Relaxed structures from a DFT study of atomic N adsorbed on AlN(0001), with OH on three in four of the top Al atoms and H2O on the rest

They can include metastable forms and reference structures, such as a clean host or a free molecule. Learned potentials proposed many of the starting structures, and made any amorphous part.

A slab (Al48H24N49O12, net moment 1 μB), relaxed in r2SCAN+rVV10 with the first 57 atoms held:
133
Lattice="10.7517 0 0 -5.3759 9.3113 0 0 0 28" pbc="T T F"
H 1.787 0.009 5.001
H -0.886 1.552 5
H 1.787 3.095 5.001
H 7.163 3.113 5
H 4.49 4.656 5.001
H 1.786 6.216 5.001
H 7.163 6.199 5.001
H -0.886 7.76 5.001
H 1.787 9.302 5.001
N 7.169 0.002 6.023
N 4.48 1.552 6.023
N 9.854 1.552 6.022
N 1.793 3.105 6.023
N 7.169 3.102 6.023
N -0.896 4.656 6.023
N 4.478 4.656 6.023
N -3.583 6.209 6.023
N 1.793 6.206 6.023
N -0.898 7.76 6.023
N 4.48 7.759 6.023
N -3.583 9.31 6.023
Al 3.62 0.064 6.588
Al 0.896 1.552 6.617
Al 6.199 1.552 6.587
Al 3.621 3.04 6.587
Al -1.756 3.167 6.588
Al 0.823 4.655 6.587
Al 6.272 4.655 6.618
Al -1.755 6.144 6.587
Al 3.62 6.271 6.587
Al 0.896 7.76 6.617
Al 6.199 7.759 6.587
Al 3.621 9.248 6.588
N 3.584 0 8.482
N 8.96 0 8.482
N 0.896 1.552 8.482
N 6.272 1.552 8.482
N -1.792 3.104 8.482
N 3.584 3.104 8.482
N 0.896 4.656 8.482
N 6.272 4.656 8.482
N -1.792 6.207 8.482
N 3.584 6.207 8.482
N -4.48 7.759 8.482
N 0.896 7.759 8.482
Al 1.792 0 9.071
Al 7.168 0 9.071
Al -0.896 1.552 9.071
Al 4.48 1.552 9.071
Al 1.792 3.104 9.071
Al 7.168 3.104 9.071
Al -0.896 4.656 9.071
Al 4.48 4.656 9.071
Al -3.584 6.207 9.071
Al 1.792 6.207 9.071
Al -0.896 7.759 9.071
Al 4.48 7.759 9.071
N 1.787 0.003 10.95
N 9.849 1.558 10.947
N 7.167 6.194 10.947
N -0.895 7.769 10.944
N 4.487 7.756 10.945
N 4.485 1.556 10.957
N 1.795 3.101 10.953
N 7.165 3.106 10.963
N -0.887 4.654 10.961
N 4.482 4.656 10.953
N 1.786 6.208 10.954
N 1.789 9.307 10.955
Al -1.79 6.216 11.547
Al 3.582 0.01 11.564
Al 0.886 1.557 11.558
Al 6.271 1.55 11.58
Al -1.795 3.107 11.574
Al 3.587 3.105 11.584
Al 0.909 4.649 11.581
Al 6.265 4.653 11.588
Al 3.583 6.21 11.562
Al -4.473 7.748 11.556
Al 0.89 7.757 11.571
Al 3.591 9.305 11.551
N 3.562 0.019 13.442
N 0.862 1.547 13.423
N -1.776 6.223 13.411
N 3.576 6.224 13.429
N -4.451 7.735 13.437
N 3.594 9.294 13.42
N 6.286 1.54 13.478
N -1.793 3.125 13.475
N 3.587 3.111 13.462
N 0.915 4.641 13.485
N 6.259 4.649 13.479
N 0.884 7.763 13.451
Al 1.772 0.003 13.979
Al -0.881 4.682 13.987
Al 4.5 7.747 14.047
Al 1.809 9.292 14.001
Al 9.831 1.539 14.058
Al 4.47 1.56 14.104
Al 1.799 3.059 14.093
Al 7.16 3.109 14.073
Al 4.45 4.68 14.082
Al -3.553 6.188 14.06
Al 1.8 6.221 14.064
Al -0.908 7.785 14.064
O 1.493 0.026 15.811
O 9.614 1.34 15.784
O 4.411 1.633 15.834
O 1.741 2.717 15.816
O -0.919 4.922 15.83
O 4.322 4.93 15.808
O -3.207 6.037 15.795
O 1.768 6.368 15.824
O 4.689 7.822 15.799
O -0.842 7.859 15.8
O 2.008 9.081 15.833
O 7.287 2.985 15.854
H -1.817 5.431 15.989
H -4.728 8.828 16.041
H 8.26 0.168 16.096
H 1.428 0.992 16.073
H -0.181 5.486 16.148
H 1.959 8.111 16.082
H 2.48 5.851 16.233
H 4.687 6.933 16.187
H 4.655 0.819 16.288
H -1.196 2.13 16.328
H 2.603 2.783 16.25
H 6.961 5.468 16.33
H -1.674 7.83 16.28
H 4.916 4.383 16.354
N 6.597 3.607 16.818
H 6.713 3.007 17.644

A slab (Al48H24N49O12, net moment 1 μB), relaxed in r2SCAN+rVV10 with the first 57 atoms held:
133
Lattice="10.7517 0 0 -5.3759 9.3113 0 0 0 28" pbc="T T F"
H 1.787 0.009 5.001
H -0.886 1.552 5
H 1.787 3.095 5.001
H 7.163 3.113 5
H 4.49 4.656 5.001
H 1.786 6.216 5.001
H 7.163 6.199 5.001
H -0.886 7.76 5.001
H 1.787 9.302 5.001
N 7.169 0.002 6.023
N 4.48 1.552 6.023
N 9.854 1.552 6.022
N 1.793 3.105 6.023
N 7.169 3.102 6.023
N -0.896 4.656 6.023
N 4.478 4.656 6.023
N -3.583 6.209 6.023
N 1.793 6.206 6.023
N -0.898 7.76 6.023
N 4.48 7.759 6.023
N -3.583 9.31 6.023
Al 3.62 0.064 6.588
Al 0.896 1.552 6.617
Al 6.199 1.552 6.587
Al 3.621 3.04 6.587
Al -1.756 3.167 6.588
Al 0.823 4.655 6.587
Al 6.272 4.655 6.618
Al -1.755 6.144 6.587
Al 3.62 6.271 6.587
Al 0.896 7.76 6.617
Al 6.199 7.759 6.587
Al 3.621 9.248 6.588
N 3.584 0 8.482
N 8.96 0 8.482
N 0.896 1.552 8.482
N 6.272 1.552 8.482
N -1.792 3.104 8.482
N 3.584 3.104 8.482
N 0.896 4.656 8.482
N 6.272 4.656 8.482
N -1.792 6.207 8.482
N 3.584 6.207 8.482
N -4.48 7.759 8.482
N 0.896 7.759 8.482
Al 1.792 0 9.071
Al 7.168 0 9.071
Al -0.896 1.552 9.071
Al 4.48 1.552 9.071
Al 1.792 3.104 9.071
Al 7.168 3.104 9.071
Al -0.896 4.656 9.071
Al 4.48 4.656 9.071
Al -3.584 6.207 9.071
Al 1.792 6.207 9.071
Al -0.896 7.759 9.071
Al 4.48 7.759 9.071
N 1.782 0.004 10.948
N 4.484 1.552 10.95
N 9.844 1.557 10.946
N 1.801 3.097 10.946
N -3.581 6.201 10.947
N 7.161 3.108 10.954
N -0.889 4.651 10.954
N 4.484 4.658 10.957
N 1.791 6.212 10.963
N -0.89 7.762 10.959
N 4.482 7.761 10.95
N 1.788 9.302 10.956
Al 3.577 0.009 11.547
Al 8.959 0.001 11.574
Al 6.275 1.549 11.576
Al 0.878 1.56 11.555
Al 3.594 3.101 11.576
Al 8.949 3.106 11.577
Al 0.905 4.642 11.558
Al 6.274 4.659 11.586
Al -1.79 6.201 11.556
Al 3.593 6.213 11.565
Al 0.898 7.762 11.587
Al 6.273 7.752 11.558
N 3.554 0.004 13.426
N 6.278 1.537 13.448
N 0.861 1.562 13.418
N 0.928 4.627 13.441
N -1.775 6.199 13.431
N -4.467 7.751 13.437
N 3.582 9.308 13.446
N 3.61 3.096 13.461
N 8.941 3.127 13.461
N 6.273 4.677 13.468
N 3.589 6.223 13.451
N 0.888 7.742 13.504
Al 1.756 0.014 13.966
Al -0.87 4.651 14.021
Al 1.809 6.181 13.992
Al -0.923 7.761 14.003
Al 7.18 0.009 14.104
Al 4.494 1.53 14.073
Al 9.824 1.567 14.087
Al 1.811 3.057 14.073
Al 7.143 3.109 14.09
Al 4.489 4.664 14.06
Al -3.566 6.213 14.084
Al 4.493 7.779 14.065
O 1.533 0.114 15.804
O 7.15 0.093 15.846
O 4.44 1.22 15.813
O 9.771 1.619 15.823
O 1.895 2.718 15.802
O 6.88 3.217 15.81
O -0.515 4.757 15.762
O 4.3 4.85 15.811
O 1.954 5.915 15.836
O -3.367 6.432 15.821
O -1.202 7.868 15.819
O 4.606 7.923 15.819
H 1.497 1.102 16.034
H -2.085 7.394 16.029
H 2.837 5.462 16.067
H -1.211 8.84 16.072
H -4.698 8.976 16.055
H 9.236 0.923 16.218
H 5.293 1.351 16.245
H 2.782 2.74 16.179
H 1.194 5.376 16.157
H 7.332 2.549 16.337
H -2.995 5.678 16.323
H 4.894 7.116 16.262
H 2.162 8.683 16.349
H 4.937 4.373 16.358
N -1.43 4.572 16.761
H -1.26 3.594 17.043

A slab (Al48H24N49O12, net moment 3 μB), relaxed in r2SCAN+rVV10 with the first 57 atoms held:
133
Lattice="10.7517 0 0 -5.3759 9.3113 0 0 0 28" pbc="T T F"
H 1.787 0.009 5.001
H -0.886 1.552 5
H 1.787 3.095 5.001
H 7.163 3.113 5
H 4.49 4.656 5.001
H 1.786 6.216 5.001
H 7.163 6.199 5.001
H -0.886 7.76 5.001
H 1.787 9.302 5.001
N 7.169 0.002 6.023
N 4.48 1.552 6.023
N 9.854 1.552 6.022
N 1.793 3.105 6.023
N 7.169 3.102 6.023
N -0.896 4.656 6.023
N 4.478 4.656 6.023
N -3.583 6.209 6.023
N 1.793 6.206 6.023
N -0.898 7.76 6.023
N 4.48 7.759 6.023
N -3.583 9.31 6.023
Al 3.62 0.064 6.588
Al 0.896 1.552 6.617
Al 6.199 1.552 6.587
Al 3.621 3.04 6.587
Al -1.756 3.167 6.588
Al 0.823 4.655 6.587
Al 6.272 4.655 6.618
Al -1.755 6.144 6.587
Al 3.62 6.271 6.587
Al 0.896 7.76 6.617
Al 6.199 7.759 6.587
Al 3.621 9.248 6.588
N 3.584 0 8.482
N 8.96 0 8.482
N 0.896 1.552 8.482
N 6.272 1.552 8.482
N -1.792 3.104 8.482
N 3.584 3.104 8.482
N 0.896 4.656 8.482
N 6.272 4.656 8.482
N -1.792 6.207 8.482
N 3.584 6.207 8.482
N -4.48 7.759 8.482
N 0.896 7.759 8.482
Al 1.792 0 9.071
Al 7.168 0 9.071
Al -0.896 1.552 9.071
Al 4.48 1.552 9.071
Al 1.792 3.104 9.071
Al 7.168 3.104 9.071
Al -0.896 4.656 9.071
Al 4.48 4.656 9.071
Al -3.584 6.207 9.071
Al 1.792 6.207 9.071
Al -0.896 7.759 9.071
Al 4.48 7.759 9.071
N 1.784 0.006 10.968
N 7.165 0 10.986
N 4.488 1.555 10.979
N 9.85 1.556 10.985
N 1.803 3.099 10.972
N 7.162 3.108 10.983
N -0.891 4.646 10.976
N 4.481 4.655 10.976
N 1.793 6.216 10.97
N 7.169 6.196 10.968
N -0.9 7.759 10.974
N 4.481 7.76 10.972
Al 3.578 0.011 11.533
Al 0.895 1.561 11.543
Al 0.909 4.654 11.535
Al -1.793 6.196 11.537
Al 6.275 7.749 11.537
Al 0.89 7.758 11.547
Al 6.273 1.559 11.579
Al 3.596 3.103 11.576
Al 8.947 3.108 11.563
Al 6.264 4.657 11.579
Al 3.589 6.207 11.556
Al 3.585 9.305 11.552
N 3.555 0.003 13.432
N 0.884 1.564 13.447
N 0.922 4.657 13.427
N -1.774 6.184 13.444
N -4.462 7.746 13.429
N 6.283 1.549 13.502
N 3.602 3.091 13.492
N 8.95 3.116 13.496
N 6.258 4.669 13.475
N 3.584 6.221 13.455
N 0.865 7.759 13.458
N 3.584 9.306 13.473
Al -0.932 7.762 13.949
Al 9.848 1.555 13.974
Al 1.809 3.102 14.031
Al -0.86 4.653 13.98
Al -3.575 6.199 14.047
Al 1.8 6.214 14.009
Al 4.503 7.749 14.043
Al -3.608 9.31 13.953
Al 1.783 9.293 13.996
Al 4.477 1.523 14.085
Al 7.14 3.135 14.106
Al 4.47 4.672 14.084
O 4.384 1.139 15.809
O -0.826 1.582 15.819
O 1.606 3.088 15.807
O 6.992 3.337 15.849
O 4.322 4.829 15.841
O -3.347 6.33 15.81
O 1.759 6.395 15.797
O -1.208 7.751 15.794
O 4.712 7.884 15.813
O 1.792 8.954 15.825
O -3.897 9.245 15.795
O -0.502 4.625 15.856
H 0.275 3.96 15.993
H -2.082 7.239 16.004
H 1.823 7.937 15.992
H -4.776 8.682 15.968
H -0.078 5.462 16.139
H -1.227 8.7 16.103
H 1.392 0.814 16.202
H 2.511 5.956 16.224
H 4.847 7.021 16.23
H 7.875 0.101 16.346
H 2.372 3.442 16.279
H 5.013 4.364 16.33
H 7.396 5.467 16.25
H 4.985 1.6 16.4
H 7.562 2.813 16.427
N 9.016 1.42 16.689

A slab (Al48H24N49O12, net moment 1 μB), relaxed in r2SCAN+rVV10 with the first 57 atoms held:
133
Lattice="10.7517 0 0 -5.3759 9.3113 0 0 0 28" pbc="T T F"
H 1.787 0.009 5.001
H -0.886 1.552 5
H 1.787 3.095 5.001
H 7.163 3.113 5
H 4.49 4.656 5.001
H 1.786 6.216 5.001
H 7.163 6.199 5.001
H -0.886 7.76 5.001
H 1.787 9.302 5.001
N 7.169 0.002 6.023
N 4.48 1.552 6.023
N 9.854 1.552 6.022
N 1.793 3.105 6.023
N 7.169 3.102 6.023
N -0.896 4.656 6.023
N 4.478 4.656 6.023
N -3.583 6.209 6.023
N 1.793 6.206 6.023
N -0.898 7.76 6.023
N 4.48 7.759 6.023
N -3.583 9.31 6.023
Al 3.62 0.064 6.588
Al 0.896 1.552 6.617
Al 6.199 1.552 6.587
Al 3.621 3.04 6.587
Al -1.756 3.167 6.588
Al 0.823 4.655 6.587
Al 6.272 4.655 6.618
Al -1.755 6.144 6.587
Al 3.62 6.271 6.587
Al 0.896 7.76 6.617
Al 6.199 7.759 6.587
Al 3.621 9.248 6.588
N 3.584 0 8.482
N 8.96 0 8.482
N 0.896 1.552 8.482
N 6.272 1.552 8.482
N -1.792 3.104 8.482
N 3.584 3.104 8.482
N 0.896 4.656 8.482
N 6.272 4.656 8.482
N -1.792 6.207 8.482
N 3.584 6.207 8.482
N -4.48 7.759 8.482
N 0.896 7.759 8.482
Al 1.792 0 9.071
Al 7.168 0 9.071
Al -0.896 1.552 9.071
Al 4.48 1.552 9.071
Al 1.792 3.104 9.071
Al 7.168 3.104 9.071
Al -0.896 4.656 9.071
Al 4.48 4.656 9.071
Al -3.584 6.207 9.071
Al 1.792 6.207 9.071
Al -0.896 7.759 9.071
Al 4.48 7.759 9.071
N 1.784 0.003 10.946
N 9.846 1.552 10.95
N 1.804 3.096 10.945
N 7.17 6.202 10.949
N 4.488 1.553 10.951
N 7.159 3.109 10.952
N -0.89 4.651 10.952
N 4.48 4.662 10.957
N 1.794 6.211 10.954
N -0.895 7.76 10.953
N 4.478 7.761 10.958
N 1.789 9.307 10.961
Al 3.581 0.011 11.544
Al 0.886 1.56 11.548
Al 6.276 1.554 11.591
Al 3.599 3.102 11.58
Al 8.947 3.105 11.558
Al 0.912 4.646 11.552
Al 6.266 4.658 11.584
Al -1.79 6.202 11.553
Al 3.585 6.212 11.587
Al 0.897 7.756 11.577
Al 6.27 7.752 11.558
Al 3.579 9.309 11.584
N 3.558 0.006 13.419
N 0.87 1.558 13.415
N 8.946 3.116 13.44
N 0.922 4.625 13.425
N -1.771 6.191 13.441
N -4.467 7.752 13.436
N 8.954 0.005 13.478
N 6.285 1.556 13.475
N 3.614 3.094 13.462
N 6.265 4.675 13.457
N 3.579 6.227 13.477
N 0.874 7.74 13.464
Al 1.767 0.011 13.959
Al 9.839 1.566 14.03
Al -0.87 4.638 13.975
Al -0.919 7.769 13.988
Al 4.492 1.531 14.098
Al 1.823 3.069 14.056
Al 7.154 3.131 14.1
Al 4.48 4.668 14.095
Al -3.576 6.204 14.067
Al 1.788 6.189 14.064
Al 4.492 7.771 14.091
Al 1.774 9.299 14.1
O 1.552 0.094 15.796
O 4.457 1.188 15.824
O -0.801 1.875 15.79
O 1.863 2.744 15.786
O 7.104 3.388 15.821
O -0.591 4.602 15.82
O 4.372 4.79 15.837
O 1.614 6.061 15.821
O -3.373 6.358 15.817
O -1.243 7.8 15.802
O 4.683 7.982 15.833
O 1.641 9.259 15.831
H 0.278 5.085 16.033
H -2.095 7.27 16.027
H -4.684 8.933 16.042
H 1.552 1.066 16.059
H -0.518 3.654 16.103
H -1.275 8.755 16.092
H 5.34 1.154 16.22
H 2.68 3 16.23
H 5.053 4.301 16.317
H 7.405 5.495 16.257
H 2.39 5.693 16.267
H 4.858 7.164 16.315
H 1.678 8.394 16.253
H 7.631 2.83 16.42
H 8.891 0.627 16.771
N 9.115 1.629 16.841

A slab (Al48H24N49O12, net moment 3 μB), relaxed in r2SCAN+rVV10 with the first 57 atoms held:
133
Lattice="10.7517 0 0 -5.3759 9.3113 0 0 0 28" pbc="T T F"
H 1.787 0.009 5.001
H -0.886 1.552 5
H 1.787 3.095 5.001
H 7.163 3.113 5
H 4.49 4.656 5.001
H 1.786 6.216 5.001
H 7.163 6.199 5.001
H -0.886 7.76 5.001
H 1.787 9.302 5.001
N 7.169 0.002 6.023
N 4.48 1.552 6.023
N 9.854 1.552 6.022
N 1.793 3.105 6.023
N 7.169 3.102 6.023
N -0.896 4.656 6.023
N 4.478 4.656 6.023
N -3.583 6.209 6.023
N 1.793 6.206 6.023
N -0.898 7.76 6.023
N 4.48 7.759 6.023
N -3.583 9.31 6.023
Al 3.62 0.064 6.588
Al 0.896 1.552 6.617
Al 6.199 1.552 6.587
Al 3.621 3.04 6.587
Al -1.756 3.167 6.588
Al 0.823 4.655 6.587
Al 6.272 4.655 6.618
Al -1.755 6.144 6.587
Al 3.62 6.271 6.587
Al 0.896 7.76 6.617
Al 6.199 7.759 6.587
Al 3.621 9.248 6.588
N 3.584 0 8.482
N 8.96 0 8.482
N 0.896 1.552 8.482
N 6.272 1.552 8.482
N -1.792 3.104 8.482
N 3.584 3.104 8.482
N 0.896 4.656 8.482
N 6.272 4.656 8.482
N -1.792 6.207 8.482
N 3.584 6.207 8.482
N -4.48 7.759 8.482
N 0.896 7.759 8.482
Al 1.792 0 9.071
Al 7.168 0 9.071
Al -0.896 1.552 9.071
Al 4.48 1.552 9.071
Al 1.792 3.104 9.071
Al 7.168 3.104 9.071
Al -0.896 4.656 9.071
Al 4.48 4.656 9.071
Al -3.584 6.207 9.071
Al 1.792 6.207 9.071
Al -0.896 7.759 9.071
Al 4.48 7.759 9.071
N 1.782 0.008 10.947
N 9.848 1.556 10.944
N 7.172 6.197 10.946
N 4.484 7.755 10.947
N 4.484 1.554 10.954
N 1.797 3.105 10.957
N 7.16 3.109 10.951
N -0.883 4.65 10.953
N 4.482 4.654 10.955
N 1.788 6.212 10.961
N -0.896 7.762 10.955
N 1.79 9.305 10.957
Al 3.576 0.01 11.546
Al 6.276 7.749 11.549
Al 0.881 1.565 11.558
Al 6.276 1.556 11.571
Al 3.59 3.103 11.587
Al 8.951 3.11 11.569
Al 0.904 4.653 11.594
Al 6.269 4.657 11.585
Al -1.787 6.193 11.557
Al 3.587 6.207 11.571
Al 0.893 7.758 11.574
Al 3.592 9.306 11.556
N 3.551 0.007 13.427
N 0.858 1.563 13.427
N 8.939 3.118 13.44
N -1.771 6.191 13.43
N 3.588 6.216 13.446
N -4.458 7.747 13.422
N 3.593 9.295 13.431
N 6.288 1.542 13.458
N 3.603 3.09 13.475
N 0.925 4.651 13.493
N 6.268 4.669 13.464
N 0.872 7.769 13.476
Al 1.755 0.011 13.961
Al -0.931 7.758 13.978
Al 1.81 9.308 14.005
Al 4.49 1.525 14.076
Al 9.814 1.562 14.051
Al 1.802 3.071 14.087
Al 7.157 3.118 14.09
Al -0.886 4.635 14.087
Al 4.478 4.667 14.085
Al -3.564 6.205 14.063
Al 1.808 6.219 14.074
Al 4.505 7.753 14.057
O 1.521 0.069 15.795
O 4.534 1.134 15.794
O 9.556 1.48 15.787
O 1.795 2.703 15.81
O 6.923 3.193 15.826
O -0.948 4.5 15.825
O 4.363 4.796 15.831
O -3.369 6.396 15.817
O 1.874 6.485 15.824
O -1.197 7.821 15.802
O 4.704 7.902 15.807
O 2.01 9.07 15.837
H -2.073 7.336 16.02
H 2.021 8.06 16.028
H -4.722 8.904 16.026
H 8.236 0.169 16.136
H 1.515 1.039 16.063
H -1.18 8.78 16.092
H -0.952 2.304 16.233
H -3.091 5.572 16.242
H 4.945 7.065 16.227
H 5.238 1.564 16.292
H 2.531 3.051 16.323
H 5.082 4.358 16.303
H -0.243 4.909 16.336
H 2.602 6.014 16.254
H 7.647 2.871 16.369
N 0.058 6.389 18.343

A slab (Al48H24N49O12, net moment 1 μB), relaxed in r2SCAN+rVV10 with the first 57 atoms held:
133
Lattice="10.7517 0 0 -5.3759 9.3113 0 0 0 28" pbc="T T F"
H 1.787 0.009 5.001
H -0.886 1.552 5
H 1.787 3.095 5.001
H 7.163 3.113 5
H 4.49 4.656 5.001
H 1.786 6.216 5.001
H 7.163 6.199 5.001
H -0.886 7.76 5.001
H 1.787 9.302 5.001
N 7.169 0.002 6.023
N 4.48 1.552 6.023
N 9.854 1.552 6.022
N 1.793 3.105 6.023
N 7.169 3.102 6.023
N -0.896 4.656 6.023
N 4.478 4.656 6.023
N -3.583 6.209 6.023
N 1.793 6.206 6.023
N -0.898 7.76 6.023
N 4.48 7.759 6.023
N -3.583 9.31 6.023
Al 3.62 0.064 6.588
Al 0.896 1.552 6.617
Al 6.199 1.552 6.587
Al 3.621 3.04 6.587
Al -1.756 3.167 6.588
Al 0.823 4.655 6.587
Al 6.272 4.655 6.618
Al -1.755 6.144 6.587
Al 3.62 6.271 6.587
Al 0.896 7.76 6.617
Al 6.199 7.759 6.587
Al 3.621 9.248 6.588
N 3.584 0 8.482
N 8.96 0 8.482
N 0.896 1.552 8.482
N 6.272 1.552 8.482
N -1.792 3.104 8.482
N 3.584 3.104 8.482
N 0.896 4.656 8.482
N 6.272 4.656 8.482
N -1.792 6.207 8.482
N 3.584 6.207 8.482
N -4.48 7.759 8.482
N 0.896 7.759 8.482
Al 1.792 0 9.071
Al 7.168 0 9.071
Al -0.896 1.552 9.071
Al 4.48 1.552 9.071
Al 1.792 3.104 9.071
Al 7.168 3.104 9.071
Al -0.896 4.656 9.071
Al 4.48 4.656 9.071
Al -3.584 6.207 9.071
Al 1.792 6.207 9.071
Al -0.896 7.759 9.071
Al 4.48 7.759 9.071
N 1.781 0.009 10.946
N -0.896 1.554 10.95
N 7.164 3.105 10.947
N -3.577 6.198 10.941
N 4.483 7.754 10.95
N 4.48 1.558 10.96
N 1.798 3.104 10.968
N -0.886 4.648 10.952
N 4.481 4.652 10.955
N 1.783 6.213 10.956
N -0.9 7.764 10.95
N 1.792 9.309 10.954
Al -4.468 7.751 11.547
Al 3.57 0.01 11.558
Al 0.888 1.558 11.581
Al 6.273 1.557 11.57
Al 3.591 3.105 11.601
Al 8.954 3.105 11.572
Al 0.898 4.656 11.588
Al 6.275 4.655 11.571
Al -1.784 6.195 11.555
Al 3.58 6.202 11.558
Al 0.887 7.765 11.564
Al 3.592 9.31 11.552
N 3.545 0.006 13.43
N 8.943 3.103 13.443
N 6.279 4.661 13.437
N -1.765 6.19 13.426
N 3.571 6.212 13.434
N -4.463 7.735 13.416
N 3.595 9.29 13.436
N 6.282 1.544 13.456
N 0.871 1.565 13.463
N 3.6 3.106 13.512
N 0.913 4.664 13.486
N 0.867 7.783 13.452
Al 4.503 7.74 13.977
Al -0.932 7.762 13.988
Al 1.8 9.31 14.002
Al 4.483 1.518 14.087
Al 9.823 1.554 14.075
Al 1.786 3.099 14.068
Al 7.157 3.114 14.078
Al -0.895 4.632 14.088
Al 4.499 4.687 14.078
Al -3.558 6.196 14.055
Al 1.785 6.236 14.061
Al -3.625 9.306 14.054
O 4.516 1.138 15.8
O 9.487 1.415 15.801
O 1.731 2.858 15.848
O 6.9 3.207 15.812
O -0.978 4.461 15.824
O 4.605 5.018 15.807
O -3.336 6.337 15.807
O 1.778 6.55 15.787
O 4.698 7.609 15.809
O -1.206 7.818 15.808
O 1.989 9.07 15.826
O -3.897 9.161 15.782
H 4.746 6.611 16.029
H -2.089 7.338 16.012
H 1.979 8.058 16.045
H 8.19 0.218 16.132
H 5.545 8.091 16.061
H -1.213 8.775 16.095
H 5.336 4.538 16.225
H -2.972 5.524 16.186
H 1.475 0.689 16.257
H 5.185 1.6 16.317
H -1.03 2.216 16.287
H -0.224 4.758 16.344
H 7.619 2.914 16.375
H 1.971 5.783 16.357
N 1.836 3.862 16.742
H 2.125 3.393 17.61

A slab (Al48H24N49O12, net moment 1 μB), relaxed in r2SCAN+rVV10 with the first 57 atoms held:
133
Lattice="10.7517 0 0 -5.3759 9.3113 0 0 0 28" pbc="T T F"
H 1.787 0.009 5.001
H -0.886 1.552 5
H 1.787 3.095 5.001
H 7.163 3.113 5
H 4.49 4.656 5.001
H 1.786 6.216 5.001
H 7.163 6.199 5.001
H -0.886 7.76 5.001
H 1.787 9.302 5.001
N 7.169 0.002 6.023
N 4.48 1.552 6.023
N 9.854 1.552 6.022
N 1.793 3.105 6.023
N 7.169 3.102 6.023
N -0.896 4.656 6.023
N 4.478 4.656 6.023
N -3.583 6.209 6.023
N 1.793 6.206 6.023
N -0.898 7.76 6.023
N 4.48 7.759 6.023
N -3.583 9.31 6.023
Al 3.62 0.064 6.588
Al 0.896 1.552 6.617
Al 6.199 1.552 6.587
Al 3.621 3.04 6.587
Al -1.756 3.167 6.588
Al 0.823 4.655 6.587
Al 6.272 4.655 6.618
Al -1.755 6.144 6.587
Al 3.62 6.271 6.587
Al 0.896 7.76 6.617
Al 6.199 7.759 6.587
Al 3.621 9.248 6.588
N 3.584 0 8.482
N 8.96 0 8.482
N 0.896 1.552 8.482
N 6.272 1.552 8.482
N -1.792 3.104 8.482
N 3.584 3.104 8.482
N 0.896 4.656 8.482
N 6.272 4.656 8.482
N -1.792 6.207 8.482
N 3.584 6.207 8.482
N -4.48 7.759 8.482
N 0.896 7.759 8.482
Al 1.792 0 9.071
Al 7.168 0 9.071
Al -0.896 1.552 9.071
Al 4.48 1.552 9.071
Al 1.792 3.104 9.071
Al 7.168 3.104 9.071
Al -0.896 4.656 9.071
Al 4.48 4.656 9.071
Al -3.584 6.207 9.071
Al 1.792 6.207 9.071
Al -0.896 7.759 9.071
Al 4.48 7.759 9.071
N 9.851 1.553 10.94
N 1.791 3.103 10.949
N 4.475 4.657 10.944
N 4.489 7.758 10.946
N 1.794 0.006 10.955
N 4.485 1.552 10.962
N 7.16 3.103 10.95
N -0.882 4.654 10.951
N 1.786 6.214 10.959
N 7.171 6.197 10.95
N -0.897 7.764 10.96
N 1.788 9.306 10.962
Al -4.472 7.755 11.549
Al 3.586 0.009 11.579
Al 0.885 1.562 11.558
Al 6.274 1.553 11.585
Al -1.795 3.109 11.556
Al 3.581 3.106 11.576
Al 6.258 4.649 11.561
Al 0.907 4.652 11.592
Al -1.782 6.196 11.558
Al 3.583 6.211 11.564
Al 0.889 7.757 11.582
Al 3.592 9.307 11.553
N 0.86 1.552 13.421
N 3.582 3.11 13.446
N 8.947 3.115 13.419
N 6.246 4.655 13.433
N -1.779 6.185 13.437
N 3.584 6.227 13.434
N -4.449 7.745 13.435
N 3.597 9.294 13.426
N 3.575 0.011 13.482
N 6.291 1.546 13.491
N 0.927 4.65 13.487
N 0.87 7.768 13.48
Al 1.768 0.015 13.994
Al 9.818 1.56 14.038
Al 7.175 6.18 13.978
Al -0.928 7.748 14.039
Al 1.816 9.3 14.008
Al 4.478 1.583 14.11
Al 1.796 3.067 14.101
Al 7.171 3.127 14.058
Al -0.875 4.625 14.085
Al 4.452 4.671 14.066
Al 1.805 6.218 14.08
Al 4.499 7.752 14.052
O 1.468 0.052 15.812
O 9.544 1.484 15.774
O 4.407 1.734 15.833
O 1.802 2.676 15.821
O 7.14 3.47 15.797
O -0.853 4.447 15.821
O 4.337 4.874 15.8
O 7.305 5.953 15.803
O 1.858 6.474 15.828
O -1.194 7.499 15.808
O 4.7 7.85 15.805
O 2.029 9.076 15.831
H 7.259 4.901 15.964
H 2.019 8.076 16.046
H -4.763 8.864 16.036
H 8.251 0.177 16.133
H 1.429 1.032 16.06
H -2.569 6.277 16.105
H -0.909 2.286 16.226
H 2.714 2.592 16.156
H 2.57 5.959 16.24
H 4.795 6.981 16.221
H 4.591 0.926 16.347
H 7.796 3.011 16.33
H 4.667 4.135 16.325
H -0.09 4.822 16.272
N -0.806 8.39 16.748
H -1.005 7.913 17.638
